| Crystal | Space group | Theory | net spin moment [μB per atom] |
|---|---|---|---|
| Fe2Pt3Ni2 | Cm | DFT-LDA | 1.07 |